DFT results

B2GP-PLYP-D3(BJ)//ωB97X-D3(BJ) predicts that gaseous Mo(cod) (name: (1,5-cyclooctadiene)molybdenum) (remark: not checked against measurements; a ground state's spin is unsure) has an adiabatic ionization energy of 6.25 eV, an adiabatic electron affinity of 0.47 eV and an anion vertical detachment energy of 0.45 eV.
ωB97M-V//ωB97X-D3(BJ) gives gaseous (CF3)2CCH (remark: not checked against measurements) an adiabatic ionization energy of 9.58 eV.
PBE0-D3(BJ)//ωB97X-D3(BJ) gives gaseous CF3O (name: trifluoromethoxy radical) (remark: not checked against measurements; DFT may falsely share the charge between the ion's pieces) an adiabatic ionization energy (the cation is much stretched) of 12.75 eV.
B2GP-PLYP-D3(BJ)//ωB97X-D3(BJ) gives gaseous RuClBr2 (name: dibromochlororuthenium) (remark: not checked against measurements; a ground state's spin is unsure) an adiabatic ionization energy of 8.93 eV.
CCSD(T)//ωB97X-D3(BJ) predicts that gaseous WH3 (name: tungsten trihydride) (remark: not checked against measurements; a ground state's spin is unsure) has an adiabatic ionization energy (the cation is rearranged) of 8.50 eV.
ωB97M-V//ωB97X-D3(BJ) gives gaseous Mn(CO)2 (name: dicarbonylmanganese) (remark: unsure, as CCSD(T) disagrees) an adiabatic ionization energy of 6.16 eV.
ωB97M-V//ωB97X-D3(BJ) gives gaseous SeO2 (name: selenium dioxide) (remark: not checked against measurements) an adiabatic ionization energy of 11.57 eV, a vertical electron affinity of 1.68 eV and an anion vertical detachment energy of 2.14 eV.
r2SCAN-D4//ωB97X-D3(BJ) predicts that gaseous RuI2 (name: ruthenium diiodide) (remark: not checked against measurements; a ground state's spin is unsure) has an adiabatic ionization energy of 8.50 eV.
PBE0-D3(BJ)//ωB97X-D3(BJ) gives gaseous FeO(OH)2 (name: dihydroxooxoiron) (remark: not checked against measurements; a ground state's spin is unsure) an adiabatic ionization energy of 10.04 eV.
ωB97M-V//ωB97X-D3(BJ) predicts that gaseous AsCl2Br (name: bromodichloroarsine) (remark: not checked against measurements) has an adiabatic ionization energy of 10.14 eV, a vertical electron affinity of 0.33 eV, an adiabatic electron affinity of 1.88 eV and an anion vertical detachment energy of 3.97 eV.
B2GP-PLYP-D3(BJ)//ωB97X-D3(BJ) gives gaseous HCO (name: formyl radical) an adiabatic ionization energy of 8.18 eV.
B2GP-PLYP-D3(BJ)//ωB97X-D3(BJ) gives gaseous MoOS2 (name: oxodisulfidomolybdenum) (remark: not checked against measurements) an adiabatic ionization energy (the cation is rearranged) of 9.06 eV, a vertical electron affinity of 2.87 eV, an adiabatic electron affinity of 3.17 eV and an anion vertical detachment energy of 3.58 eV.
ωB97M-V//ωB97X-D3(BJ) predicts that gaseous RuI2(CO) (name: carbonyldiiodoruthenium) (remark: not checked against measurements; a ground state's spin is unsure) has an adiabatic ionization energy of 8.71 eV.
r2SCAN-D4//ωB97X-D3(BJ) predicts that gaseous Ga(NEt2)3 (name: tris(diethylamido)gallium) (remark: not checked against measurements) has an adiabatic ionization energy of 6.66 eV, an adiabatic electron affinity of 0.22 eV and an anion vertical detachment energy of 1.11 eV.
B2GP-PLYP-D3(BJ)//ωB97X-D3(BJ) gives gaseous GaMe2(nBu) (name: butyldimethylgallium) (remark: not checked against measurements) an adiabatic ionization energy of 7.93 eV.
ωB97M-V//ωB97X-D3(BJ) gives gaseous allyl (name: allyl radical) an adiabatic ionization energy of 8.01 eV and an adiabatic electron affinity of 0.49 eV.
r2SCAN-D4//ωB97X-D3(BJ) predicts that gaseous CuH2 (name: copper dihydride) (remark: not checked against measurements; the double hybrid and the other functionals disagree) has an adiabatic ionization energy (the cation is rearranged) of 7.33 eV, a vertical electron affinity of 1.49 eV and an adiabatic electron affinity of 2.33 eV.
PBE0-D3(BJ)//ωB97X-D3(BJ) predicts that gaseous InCl(OtBu) (name: (tert-butoxo)chloroindium) (remark: not checked against measurements; the ion is at best metastable) has an adiabatic ionization energy of 7.40 eV.
B2GP-PLYP-D3(BJ)//ωB97X-D3(BJ) gives gaseous Mo(NtBu)2(NMe2)2 (name: bis(tert-butylimido)bis(dimethylamido)molybdenum) (remark: not checked against measurements) an adiabatic ionization energy of 6.86 eV, an adiabatic electron affinity of 0.03 eV and an anion vertical detachment energy of 0.87 eV.
B2GP-PLYP-D3(BJ)//ωB97X-D3(BJ) gives gaseous Rh(OAc)2 (name: bis(acetato)rhodium) (remark: not checked against measurements; a ground state's spin is unsure) an adiabatic ionization energy of 8.52 eV.
ωB97M-V//ωB97X-D3(BJ) predicts that gaseous CH3C(N)NC(CH3)3 (remark: not checked against measurements) has an adiabatic ionization energy (the cation is rearranged) of 5.73 eV.
ωB97M-V//ωB97X-D3(BJ) gives gaseous HOSFO (remark: not checked against measurements) an adiabatic ionization energy of 11.24 eV.
CCSD(T)//ωB97X-D3(BJ) gives gaseous ReOF2 (name: difluorooxorhenium) (remark: not checked against measurements; a ground state's spin is unsure) an adiabatic ionization energy of 9.63 eV and an adiabatic electron affinity of 1.67 eV.
CCSD(T)//ωB97X-D3(BJ) predicts that gaseous Ru(OMe)2 (name: dimethoxoruthenium) (remark: not checked against measurements; a large triples correction; a ground state's spin is unsure) has an adiabatic ionization energy of 7.54 eV.
CCSD(T)//ωB97X-D3(BJ) gives gaseous CH (name: methylidyne) an adiabatic ionization energy of 10.59 eV and an adiabatic electron affinity of 1.19 eV.
ωB97M-V//ωB97X-D3(BJ) predicts that gaseous CrO2(NH2) (name: amidodioxochromium) (remark: not checked against measurements) has an adiabatic ionization energy of 9.76 eV.
ωB97M-V//ωB97X-D3(BJ) gives gaseous GeH2(SiMe3) (name: dihydrido(trimethylsilyl)germanium) (remark: not checked against measurements) an adiabatic ionization energy of 6.83 eV.
CCSD(T)//ωB97X-D3(BJ) predicts that gaseous ScMe (name: methylscandium) (remark: not checked against measurements) has an adiabatic ionization energy of 6.45 eV, a vertical electron affinity of 0.42 eV, an adiabatic electron affinity of 0.55 eV and an anion vertical detachment energy of 0.69 eV.
ωB97M-V//ωB97X-D3(BJ) predicts that gaseous BaI (name: barium monoiodide) (remark: not checked against measurements; the ion may have a lower form; the neutral has a lower form) has an adiabatic ionization energy of 4.94 eV.
ωB97M-V//ωB97X-D3(BJ) predicts that gaseous C7H7O (SMILES COc1cc[c]cc1) (remark: not checked against measurements; a ground state's spin is unsure) has an adiabatic ionization energy of 8.03 eV.
r2SCAN-D4//ωB97X-D3(BJ) gives gaseous CF3I (name: trifluoroiodomethane) an adiabatic ionization energy of 10.05 eV.
PBE0-D3(BJ)//ωB97X-D3(BJ) predicts that gaseous ZnCl2(C2H4) (name: dichloro(ethylene)zinc) (remark: not checked against measurements; DFT may falsely share the charge between the ion's pieces) has an adiabatic ionization energy (the cation is in loosely held pieces) of 9.68 eV.